Relaxed structures from a DFT study of randomly placed Ru atoms on Al sites in Ru2Al3 (I4/mmm); 6.0 per 100 lattice sites, or 10% of the Al sites, begun with parallel moments

They can include metastable forms, forms that only their symmetry keeps from distorting, and reference structures, such as a clean host or a free molecule. Many lattices were held, and may come from another functional. Learned potentials proposed many of the starting structures, and made any amorphous part.

A periodic cell (108 Al and 92 Ru atoms, net moment 2.6 μB), relaxed in PBEsol with the lattice free:
200
Lattice="12.2399 -6.0926 0.0075 -6.1241 -12.1934 -0.0092 -0.0111 -0.005 -14.4712" pbc="T T T"
Al 6.094 -15.236 -14.46
Al 9.14 -12.196 -14.462
Al 3.008 -15.223 -14.448
Al -6.131 -12.191 -14.432
Al 9.159 -9.164 -14.424
Al 9.133 -6.08 -14.418
Al -0.016 -3.057 -14.438
Ru -1.564 -10.683 -13.099
Ru 1.539 -10.64 -13.059
Ru 4.553 -10.631 -13.118
Ru 1.504 -7.658 -13.073
Ru 4.507 -7.556 -13.105
Ru -1.548 -13.721 -13.007
Ru -4.586 -10.699 -12.993
Ru -1.531 -7.67 -13.021
Ru 1.524 -4.576 -13.004
Ru 4.549 -4.594 -13.011
Ru 4.564 -16.763 -12.917
Ru 1.479 -13.669 -12.878
Ru 4.56 -13.697 -12.944
Ru 7.612 -13.724 -12.917
Ru 7.614 -10.659 -12.93
Ru 7.621 -7.622 -12.943
Ru 10.711 -7.611 -12.873
Ru -1.521 -4.603 -12.915
Ru 7.608 -4.561 -12.918
Ru 1.57 -1.532 -12.936
Al 5.98 -9.086 -11.76
Al 6.094 -15.264 -11.689
Al 3.041 -15.21 -11.668
Al -6.089 -12.18 -11.652
Al -0.063 -12.084 -11.684
Al 3.111 -12.087 -11.672
Al 5.998 -12.112 -11.683
Al -3.03 -9.203 -11.714
Al 3.096 -9.074 -11.716
Al 9.168 -9.142 -11.668
Al 0.033 -6.188 -11.709
Al 6.049 -6.166 -11.712
Al -3.066 -6.137 -11.685
Al 0.017 -3.037 -11.679
Al 9.148 -6.095 -11.646
Al 3.124 -3.101 -11.629
Al 6.042 -3.079 -11.637
Ru -2.959 -12.15 -11.513
Ru 0.009 -9.266 -11.55
Ru 2.931 -6.153 -11.515
Al 7.578 -13.757 -10.121
Al 7.561 -10.632 -10.135
Ru 4.563 -10.423 -10.145
Al -1.448 -7.742 -10.064
Al 1.445 -7.746 -10.064
Al 7.592 -7.638 -10.054
Al 10.737 -7.599 -10.07
Ru 4.627 -4.854 -10.125
Al -1.493 -4.585 -10.123
Al 1.514 -4.564 -10.086
Al 7.638 -4.541 -10.074
Al 4.584 -16.759 -10.043
Al -1.557 -13.666 -9.984
Al 1.501 -13.673 -10.042
Al 4.584 -13.678 -10.034
Al -4.539 -10.707 -10.027
Al -1.532 -10.633 -9.954
Al 1.502 -10.607 -10.002
Ru 4.614 -7.612 -10.01
Al 1.596 -1.493 -10.019
Ru -3.074 -6.132 -8.976
Ru 3.049 -15.208 -8.781
Ru 6.126 -15.233 -8.775
Ru -6.113 -12.194 -8.771
Ru 3.071 -12.12 -8.751
Ru 6.13 -12.133 -8.752
Ru 9.188 -9.188 -8.812
Ru 9.15 -6.1 -8.793
Ru -0.014 -3.098 -8.778
Ru 3.082 -3.116 -8.766
Ru 6.096 -3.077 -8.755
Ru 0.003 -12.17 -8.687
Ru -3.067 -9.106 -8.706
Ru 2.917 -6.171 -8.748
Ru -0.024 -6.097 -8.746
Ru -3.051 -12.186 -8.623
Ru 6.219 -9.182 -8.59
Ru -0.033 -9.119 -8.561
Ru 3.003 -9.121 -8.618
Ru 6.222 -6.078 -8.618
Ru 4.598 -7.561 -7.391
Al 4.582 -16.75 -7.278
Al 10.71 -7.64 -7.291
Ru -1.711 -4.774 -7.261
Al -1.53 -13.73 -7.202
Al 1.534 -13.71 -7.233
Al 4.601 -13.7 -7.242
Al 7.683 -13.668 -7.232
Ru 7.888 -10.796 -7.227
Al -1.56 -10.651 -7.159
Al 1.503 -10.694 -7.16
Al 4.613 -10.673 -7.193
Al -4.588 -10.638 -7.227
Al 7.742 -7.651 -7.194
Ru -1.625 -7.433 -7.2
Al 4.556 -4.605 -7.226
Al 1.496 -4.55 -7.214
Al 7.707 -4.508 -7.211
Al 1.533 -1.552 -7.244
Al 1.44 -7.606 -7.133
Ru 6.181 -9.138 -5.753
Ru 9.216 -6.121 -5.769
Ru 12.216 -6.108 -5.809
Ru -0.072 -3.077 -5.817
Ru 0.004 -15.239 -5.725
Ru 3.081 -15.248 -5.713
Ru 6.112 -15.246 -5.723
Ru -3.102 -12.191 -5.66
Ru -0.003 -12.186 -5.675
Ru 3.081 -12.201 -5.713
Ru 6.186 -12.176 -5.711
Ru 9.22 -9.162 -5.744
Ru -3.066 -9.099 -5.688
Ru -0.031 -9.114 -5.668
Ru 3.07 -9.117 -5.731
Ru -0.045 -6.06 -5.667
Ru 3.024 -6.099 -5.715
Ru 6.151 -6.112 -5.746
Ru 3.028 -3.036 -5.703
Ru -3.062 -6.093 -5.516
Al 4.598 -16.821 -4.471
Al 4.613 -7.611 -4.475
Al 7.586 -13.774 -4.355
Al -1.535 -13.724 -4.434
Al 1.54 -13.725 -4.443
Al 4.605 -13.719 -4.438
Al -4.642 -10.68 -4.429
Al -1.556 -10.669 -4.407
Al 1.555 -10.669 -4.415
Al 4.61 -10.657 -4.436
Al 7.62 -10.603 -4.362
Al 1.533 -7.632 -4.382
Al 7.705 -7.605 -4.417
Al 4.599 -4.57 -4.447
Al 7.678 -4.579 -4.439
Al -1.513 -4.484 -4.368
Al 1.508 -4.521 -4.406
Al 1.419 -1.533 -4.449
Al -1.515 -7.664 -4.349
Ru 10.758 -7.575 -4.233
Al 3.073 -15.252 -2.794
Al 6.073 -15.275 -2.761
Al 0.01 -15.244 -2.834
Al -3.097 -12.205 -2.834
Al 0.005 -12.184 -2.836
Al 3.076 -12.202 -2.824
Al 6.111 -12.19 -2.787
Al 9.165 -12.189 -2.793
Al -3.082 -9.177 -2.784
Al -0.001 -9.173 -2.811
Al 3.081 -9.128 -2.831
Al 6.117 -9.106 -2.803
Al -0.01 -6.086 -2.808
Al 3.06 -6.085 -2.843
Al 6.14 -6.093 -2.835
Al 3.047 -3.021 -2.816
Al 9.232 -9.069 -2.727
Al 9.239 -6.132 -2.738
Al 12.162 -6.122 -2.713
Al -0.068 -2.981 -2.72
Ru 1.546 -10.678 -1.565
Ru 4.6 -10.662 -1.575
Ru 1.525 -7.606 -1.563
Ru 4.604 -7.591 -1.569
Ru 4.589 -4.552 -1.557
Ru -1.535 -13.728 -1.546
Ru 1.523 -13.72 -1.546
Ru 4.579 -13.722 -1.518
Ru 7.628 -13.724 -1.529
Ru -4.631 -10.694 -1.534
Ru -1.543 -10.693 -1.533
Ru 7.659 -10.648 -1.538
Ru -1.543 -7.621 -1.547
Ru 7.655 -7.606 -1.503
Ru -1.536 -4.577 -1.5
Ru 7.659 -4.575 -1.542
Ru 1.513 -4.535 -1.549
Ru 1.522 -1.53 -1.473
Ru 4.562 -16.763 -1.448
Ru 10.701 -7.61 -1.318
Al 0.007 -9.148 -0.08
Al 3.057 -9.131 -0.096
Al 3.045 -6.052 -0.076
Al 0.023 -15.241 -0.025
Al -3.083 -12.217 -0.047
Al 0.025 -12.205 -0.048
Al 3.055 -12.224 -0.038
Al 6.126 -12.185 -0.013
Al -3.104 -9.132 -0.041
Al 6.128 -9.131 -0.05
Al -0.011 -6.097 -0.039
Al 6.128 -6.07 -0.039
Ru 3.079 -3.052 -0.005

A periodic cell (108 Al and 92 Ru atoms, net moment 5 μB), relaxed in PBEsol with the lattice free:
200
Lattice="-12.182 -0.0032 -0.0004 0.0005 -0.008 14.5467 0.0042 15.2421 -0.0089" pbc="T T T"
Al -3.049 0.001 0.045
Al -3.062 2.984 0.044
Al -12.162 6.102 -0.003
Al -9.12 6.111 0.027
Al -6.078 12.197 -0.005
Al -0.011 12.192 0.042
Al -12.172 -0.004 0.079
Ru -9.138 0.006 0.05
Al -9.129 3.017 0.073
Al -6.087 3.041 0.072
Al -0.002 3.03 0.072
Al -9.115 12.173 0.078
Al -6.101 15.223 0.07
Ru -4.522 7.638 1.379
Ru -1.586 7.654 1.389
Ru -4.552 10.629 1.416
Ru -10.682 4.595 1.546
Ru -4.534 4.62 1.498
Ru -1.562 4.62 1.483
Ru -10.669 7.63 1.528
Ru -7.575 7.627 1.531
Ru -10.663 10.644 1.545
Ru -7.586 10.649 1.526
Ru -1.559 10.617 1.457
Ru -4.562 13.69 1.531
Ru -1.535 13.698 1.528
Ru -10.667 1.523 1.577
Ru -7.601 1.527 1.591
Ru -4.569 1.524 1.575
Ru -1.525 1.526 1.577
Ru -7.58 4.598 1.572
Ru -10.655 13.696 1.575
Ru -7.601 13.7 1.581
Al -9.14 3.085 2.849
Al -3.042 3.099 2.816
Al -0.045 3.1 2.843
Al -9.133 6.11 2.817
Al -5.989 6.131 2.819
Al -0.104 6.133 2.813
Al -9.119 9.134 2.795
Al -5.99 9.136 2.794
Al -0.085 9.128 2.807
Al -6.036 12.142 2.818
Al -3.048 12.11 2.764
Al -0.062 12.145 2.835
Al -9.125 12.16 2.845
Al -9.133 15.228 2.833
Al -6.059 15.221 2.849
Al -3.043 15.222 2.815
Al -0.024 15.22 2.842
Al -6.045 3.09 2.851
Ru -3.052 6.282 2.987
Ru -3.088 9.015 2.982
Al -10.674 1.531 4.406
Al -7.603 1.524 4.423
Al -4.541 1.538 4.433
Al -1.547 1.539 4.439
Al -10.693 4.616 4.41
Al -7.584 4.612 4.421
Al -10.682 7.621 4.427
Al -7.575 7.621 4.447
Al -10.669 10.65 4.417
Al -10.672 13.679 4.403
Al -7.585 13.683 4.428
Al -1.555 13.683 4.442
Al -4.466 4.665 4.478
Al -1.62 4.655 4.48
Al -4.479 10.607 4.521
Al -1.62 10.596 4.49
Al -7.581 10.658 4.451
Al -4.537 13.665 4.454
Al -4.479 7.628 4.595
Al -1.631 7.639 4.571
Ru -9.135 0.003 5.694
Ru -6.078 -0.002 5.713
Ru -9.132 3.057 5.665
Ru -6.08 3.058 5.694
Ru -0.012 3.069 5.682
Ru -9.137 6.108 5.699
Ru -0.014 6.12 5.739
Ru -9.129 9.135 5.711
Ru -0.002 9.141 5.73
Ru -9.134 12.178 5.69
Ru -6.057 12.164 5.744
Ru -0.027 12.162 5.674
Ru -3.047 15.232 5.708
Ru 0 15.233 5.681
Ru -3.052 3.049 5.776
Ru -6.079 6.11 5.768
Ru -6.08 9.143 5.768
Ru -3.043 12.182 5.805
Ru -3.049 6.112 5.994
Ru -3.05 9.155 5.98
Al -10.691 1.533 7.191
Ru -7.597 1.548 7.221
Al -4.593 1.495 7.239
Al -1.494 1.501 7.22
Al -1.465 4.507 7.25
Al -10.66 4.559 7.195
Al -7.613 4.562 7.209
Al -10.64 7.641 7.244
Al -10.664 10.629 7.203
Al -10.666 13.73 7.166
Al -7.586 13.735 7.205
Al -1.509 13.748 7.228
Al -4.63 4.525 7.265
Al -7.625 7.643 7.267
Al -4.659 7.69 7.337
Al -1.432 7.692 7.305
Al -7.593 10.641 7.255
Al -4.594 10.671 7.342
Al -1.503 10.66 7.297
Al -4.574 13.731 7.257
Ru -9.146 3.025 8.617
Ru -3.024 6.073 8.647
Ru -12.158 12.213 8.607
Ru -9.127 12.199 8.615
Ru -9.127 -0.008 8.668
Ru -3.065 3.088 8.725
Ru 0.001 6.046 8.694
Ru -9.141 6.077 8.729
Ru -12.138 0.015 8.805
Ru -6.121 -0.002 8.79
Ru -3.027 -0.004 8.76
Ru -6.061 3.057 8.771
Ru -0.026 3.07 8.769
Ru -6.095 6.047 8.773
Ru -12.151 9.139 8.813
Ru -9.152 9.149 8.838
Ru -3.039 12.208 8.796
Ru -6.113 12.259 8.792
Ru -6.109 9.143 8.874
Ru -3.019 9.111 8.913
Al -7.669 1.536 10.044
Al -4.559 1.518 10.029
Al -1.532 1.539 10.006
Al -10.642 4.528 10.037
Al -7.659 4.502 10.013
Al -10.682 10.764 10.01
Al -10.598 13.666 10.014
Al -1.456 13.686 10.035
Al -10.611 1.58 10.063
Al -10.69 7.537 10.086
Al -4.567 7.53 10.107
Al -1.445 7.535 10.096
Al -7.636 7.562 10.09
Al -4.566 10.7 10.113
Al -1.446 10.747 10.073
Al -7.646 10.765 10.07
Al -4.544 13.75 10.081
Ru -4.359 4.657 10.275
Ru -1.688 4.684 10.276
Ru -7.802 13.709 10.29
Ru -9.111 3.069 11.548
Ru -12.088 12.264 11.534
Ru -3.046 2.847 11.564
Ru 0.002 5.917 11.563
Al -6.026 3.094 11.669
Al -0.089 3.1 11.692
Al -6.067 5.987 11.742
Al -6.108 9.142 11.668
Al -3.011 9.136 11.689
Al -12.144 9.192 11.702
Al -9.149 9.158 11.71
Al -2.992 12.214 11.724
Al -6.116 12.282 11.704
Al -12.147 15.18 11.743
Al -6.169 15.185 11.734
Al -9.118 0.027 11.841
Al -3.02 0.062 11.779
Al -9.169 5.971 11.762
Al -3.025 6.078 11.85
Al -9.181 12.258 11.798
Ru -4.586 10.691 12.94
Ru -10.654 7.59 13.016
Ru -7.629 7.582 12.967
Ru -4.59 7.602 12.987
Ru -1.439 7.594 13.011
Ru -7.63 10.687 13.003
Ru -1.473 10.703 13.017
Ru -4.554 13.745 13.009
Ru -4.625 1.495 13.107
Ru -1.486 1.505 13.137
Ru -10.688 1.558 13.056
Ru -7.591 1.559 13.106
Ru -10.687 4.517 13.105
Ru -7.599 4.518 13.107
Ru -4.529 4.482 13.114
Ru -1.556 4.517 13.135
Ru -10.641 10.691 13.092
Ru -1.501 13.719 13.062
Ru -10.66 13.712 13.17
Ru -7.618 13.715 13.18
Al -3.048 9.169 14.441
Al -6.104 6.082 14.536
Al -3.05 6.097 14.529
Ru -9.149 9.125 14.512
Al -12.151 9.15 14.527
Al -6.124 9.152 14.474
Al -3.053 12.185 14.52

A periodic cell (108 Al and 92 Ru atoms, net moment 2.7 μB), relaxed in PBEsol with the lattice free:
200
Lattice="12.235 -6.1052 0.0028 -6.1161 -12.2073 0.0046 -0.0001 -3.0464 -14.4758" pbc="T T T"
Al 0.003 -18.275 -14.463
Al -3.088 -12.212 -14.468
Al 9.153 -9.165 -14.459
Al 0.017 -9.132 -14.462
Al 0.041 -12.255 -14.444
Al 3.067 -12.214 -14.389
Al 6.102 -12.183 -14.424
Al 3.06 -9.11 -14.389
Al 6.124 -9.145 -14.39
Ru -3.05 -9.143 -14.308
Ru 4.599 -19.835 -13.124
Ru 4.591 -16.777 -12.984
Ru 7.606 -16.822 -12.982
Ru -1.547 -16.747 -13.045
Ru -4.586 -13.722 -12.984
Ru -1.567 -13.749 -12.957
Ru 7.602 -13.703 -12.978
Ru -1.524 -10.758 -12.993
Ru 10.734 -10.703 -12.993
Ru -1.482 -7.559 -13.033
Ru 1.562 -4.536 -12.976
Ru 1.54 -16.78 -12.927
Ru 1.527 -13.756 -12.915
Ru 4.601 -13.733 -12.913
Ru 1.499 -10.683 -12.894
Ru 4.588 -10.667 -12.862
Ru 7.669 -10.688 -12.906
Ru 1.508 -7.59 -12.928
Ru 4.582 -7.591 -12.911
Ru 7.642 -7.598 -12.931
Al -0.027 -3.011 -11.751
Al 3.144 -18.367 -11.682
Al 6.063 -18.347 -11.726
Al -0.046 -15.291 -11.657
Al 3.084 -15.27 -11.655
Al 6.132 -15.276 -11.654
Al 9.19 -12.219 -11.658
Al -0.063 -9.152 -11.661
Ru -3.011 -9.141 -11.664
Al 9.251 -9.098 -11.706
Al 0.009 -6.055 -11.65
Al -3.099 -12.219 -11.632
Al -0.012 -12.233 -11.62
Al 3.069 -12.197 -11.632
Al 6.122 -12.2 -11.613
Al 3.048 -9.136 -11.64
Al 6.14 -9.138 -11.64
Al 3.081 -6.048 -11.637
Al 6.075 -6.042 -11.627
Ru -3.057 -15.283 -11.474
Ru 10.829 -7.636 -10.215
Al 1.558 -16.805 -10.064
Al 1.551 -13.725 -10.06
Al 1.513 -10.67 -10.063
Al 1.499 -7.632 -10.079
Al 4.601 -7.613 -10.058
Al 7.698 -7.635 -10.083
Ru 4.503 -4.474 -10.08
Al 4.613 -16.832 -10.013
Al 7.697 -16.737 -10.013
Al -1.566 -13.763 -10.012
Al 7.705 -13.797 -10.038
Al -4.679 -13.743 -10.03
Al 4.599 -13.748 -10.028
Al 4.594 -10.662 -10.047
Al 7.681 -10.666 -10.045
Al -1.623 -10.645 -10.034
Al 10.719 -10.617 -10.023
Al -1.598 -7.667 -10.039
Al 1.537 -4.531 -10.006
Ru 3.09 -18.342 -8.759
Ru 3.054 -15.257 -8.777
Ru -0.026 -12.222 -8.803
Ru 3.054 -12.197 -8.77
Ru 6.134 -12.219 -8.789
Ru 9.184 -12.199 -8.75
Ru -0.033 -9.158 -8.806
Ru 6.143 -9.151 -8.785
Ru 3.043 -9.141 -8.801
Ru -0.004 -6.08 -8.803
Ru 6.163 -6.106 -8.762
Ru 6.127 -15.285 -8.714
Ru 0.062 -15.237 -8.718
Ru -3.105 -12.226 -8.703
Ru 9.215 -9.142 -8.731
Ru 3.031 -6.121 -8.738
Ru 6.135 -18.301 -8.619
Ru -3.118 -15.21 -8.643
Ru -3.091 -9.172 -8.595
Ru 0.007 -3.045 -8.626
Ru 4.584 -4.574 -7.418
Al 1.551 -16.769 -7.259
Al 4.562 -16.766 -7.259
Al 4.544 -13.673 -7.251
Al -1.513 -10.712 -7.261
Al 1.528 -10.698 -7.277
Al 4.615 -10.685 -7.264
Al 4.599 -7.656 -7.287
Al 7.667 -7.667 -7.275
Al -1.508 -7.57 -7.274
Al 1.498 -7.645 -7.295
Al -1.487 -13.756 -7.208
Al -4.589 -13.723 -7.153
Al 1.554 -13.69 -7.21
Al 7.622 -13.695 -7.232
Al 7.649 -10.694 -7.234
Al 10.686 -7.68 -7.228
Al -1.539 -4.587 -7.193
Al 1.511 -4.577 -7.184
Ru -4.606 -10.684 -7.047
Ru -0.002 -9.151 -5.884
Ru 3.063 -6.131 -5.85
Ru 6.116 -6.135 -5.887
Ru 9.179 -6.115 -5.868
Ru 6.07 -18.351 -5.751
Ru 6.035 -15.217 -5.781
Ru -3.011 -9.126 -5.76
Ru 3.076 -9.134 -5.834
Ru 6.126 -9.119 -5.771
Ru 0.01 -15.294 -5.726
Ru 3.068 -15.25 -5.715
Ru -2.991 -12.212 -5.714
Ru -0.002 -12.205 -5.698
Ru 3.045 -12.159 -5.668
Ru 6.108 -12.205 -5.682
Ru 9.185 -12.235 -5.666
Ru 9.158 -9.173 -5.696
Ru 0.017 -6.107 -5.72
Ru 3.092 -3.073 -5.698
Ru 0.001 -3.03 -5.633
Al 1.528 -16.861 -4.51
Al 1.492 -10.568 -4.455
Al 4.592 -10.578 -4.453
Al -1.477 -7.663 -4.472
Al 1.57 -7.681 -4.505
Al 7.631 -7.573 -4.463
Al 4.607 -4.697 -4.508
Al 4.563 -16.843 -4.45
Al 7.634 -13.772 -4.417
Al -4.557 -13.705 -4.382
Al -1.5 -13.747 -4.384
Al 1.533 -13.732 -4.412
Al 4.557 -13.715 -4.391
Al 7.625 -10.662 -4.425
Ru -4.633 -10.647 -4.426
Al -1.458 -10.589 -4.424
Al 10.629 -7.596 -4.4
Al -1.527 -4.591 -4.396
Al 1.553 -4.621 -4.411
Ru 4.573 -7.604 -4.258
Ru 0.03 -8.99 -2.958
Ru 9.099 -6.051 -2.973
Al 6.163 -18.256 -2.818
Al 0.004 -15.3 -2.807
Al 3.038 -15.348 -2.816
Al 6.151 -15.329 -2.807
Al 3.056 -12.156 -2.817
Al 6.111 -12.185 -2.804
Al 9.167 -12.218 -2.758
Al -3.089 -12.108 -2.822
Al 0.016 -12.141 -2.793
Al -3.096 -9.203 -2.813
Al 9.151 -9.124 -2.788
Al 0.012 -6.202 -2.765
Al 3.085 -3.091 -2.833
Al 0.005 -3.048 -2.827
Al 3.096 -9.055 -2.741
Al 6.061 -9.071 -2.729
Al 3.126 -6.182 -2.716
Al 6.088 -6.169 -2.732
Ru 4.579 -13.757 -1.591
Ru -1.518 -13.714 -1.567
Ru 1.547 -4.618 -1.568
Ru 1.552 -1.531 -1.559
Ru 4.582 -16.817 -1.498
Ru 1.531 -13.726 -1.548
Ru 7.651 -13.722 -1.494
Ru 4.578 -10.667 -1.493
Ru 7.642 -10.674 -1.485
Ru -1.498 -10.633 -1.478
Ru 1.546 -10.637 -1.493
Ru 10.705 -7.596 -1.543
Ru -1.53 -4.599 -1.513
Ru 4.602 -4.571 -1.474
Ru 7.616 -4.598 -1.453
Ru -4.588 -10.671 -1.405
Ru -1.56 -7.656 -1.393
Ru 1.547 -7.646 -1.364
Ru 7.654 -7.607 -1.437
Ru 4.584 -7.615 -1.293
Al 0.049 -3.032 -0.06
Al 3.036 -15.239 -0.012
Al 6.093 -15.236 -0.042
Al -3.044 -12.21 -0.025
Ru 0.022 -12.215 -0.011
Al 3.056 -12.213 -0.001
Al 6.099 -12.21 -0.022
Al 9.18 -9.151 -0.016
Al 3.05 -3.057 -0.022
Al 0.019 -0.038 -0.034
